First-principles data

Q: What does r2SCAN+rVV10 give for HgInAsTe (#160)?
A: The G is 19 GPa and the Young's modulus E is 50 GPa.

Q: What does r2SCAN+rVV10 give for Li$_2$SrSiO$_4$ (#152)?
A: The G is 63 GPa and the Young's modulus E is 157 GPa.

Q: What does r2SCAN meta-GGA give for Ni$_2$MnGe (nickel manganese germanide) (#139)?
A: The G is 62 GPa and the Young's modulus E is 165 GPa.

Q: What does r2SCAN+rVV10 give for Nb$_{21}$S$_8$ (niobium sulfide) (#87)?
A: The G is 85 GPa and the Young's modulus E is 223 GPa.

Q: What does r2SCAN+rVV10 give for Bi$_{16}$PdGe$_{16}$Te$_{47}$ (#1)?
A: The G is 12 GPa and the Young's modulus E is 31 GPa.

Q: What does r2SCAN meta-GGA give for BaPdZn intermetallic (#194)?
A: The G is 17 GPa and the Young's modulus E is 46 GPa.

Task: estimate the r2SCAN+rVV10 result for Sc$_3$IrO (scandium iridium oxide) (#63).
Answer: G 58 GPa and Young's modulus E 152 GPa

Task: estimate the r2SCAN meta-GGA result for Sc4Te5 (C2/m).
Answer: G 32 GPa and Young's modulus E 79 GPa

Task: estimate the r2SCAN meta-GGA result for NaBaRhH$_6$ (sodium barium rhodium hydride) (#216).
Answer: G 16 GPa and Young's modulus E 41 GPa

Q: What does r2SCAN+rVV10 give for LiMg (Imma)?
A: The G is 17 GPa and the Young's modulus E is 41 GPa.

Q: What does r2SCAN+U give for Ca$_3$MgFe$_2$(CO$_3$)$_6$ (#2)?
A: The G is 38 GPa and the Young's modulus E is 101 GPa.

Q: What does r2SCAN meta-GGA give for SrZn$_2$As$_2$ (strontium zinc arsenide) (#164)?
A: The G is 38 GPa and the Young's modulus E is 95 GPa.

Q: What does r2SCAN+U+rVV10 give for Ba$_2$VO$_4$ (barium vanadium oxide) (#14)?
A: The G is 34 GPa and the Young's modulus E is 87 GPa.

Task: estimate the r2SCAN meta-GGA result for Sc5Ir4Ge10 (P4/mbm).
Answer: G 51 GPa and Young's modulus E 135 GPa

Task: estimate the r2SCAN meta-GGA result for Ag$_{13}$Ga$_2$ intermetallic (#2).
Answer: G 24 GPa and Young's modulus E 67 GPa

Q: What does r2SCAN meta-GGA give for CuAsTe (Pnma)?
A: The G is 23 GPa and the Young's modulus E is 61 GPa.

Task: estimate the r2SCAN meta-GGA result for Co16Ru47Cd (Cm).
Answer: G 151 GPa and Young's modulus E 384 GPa

Q: What does r2SCAN+rVV10 give for Ag16RhSn7Se16S8 (Pm)?
A: The G is 11 GPa and the Young's modulus E is 31 GPa.

Task: estimate the r2SCAN meta-GGA result for Sm$_2$Co$_{15}$Ga$_2$ intermetallic (#166).
Answer: G 57 GPa and Young's modulus E 153 GPa

Task: estimate the r2SCAN meta-GGA result for Bi$_2$(SeO$_3$)$_3$ (#14).
Answer: G 21 GPa and Young's modulus E 51 GPa

Task: estimate the r2SCAN+rVV10 result for Y2PS (R-3m).
Answer: G 64 GPa and Young's modulus E 157 GPa

Task: estimate the r2SCAN meta-GGA result for Zn$_5$Al$_7$ intermetallic (#25).
Answer: G 32 GPa and Young's modulus E 87 GPa

Task: estimate the r2SCAN meta-GGA result for Bi$_7$TiV$_8$O$_{32}$ (bismuth titanium vanadium oxide) (#1).
Answer: G 36 GPa and Young's modulus E 92 GPa

Task: estimate the r2SCAN meta-GGA result for β-LaSc$_3$(BO$_3$)$_4$.
Answer: G 47 GPa and Young's modulus E 129 GPa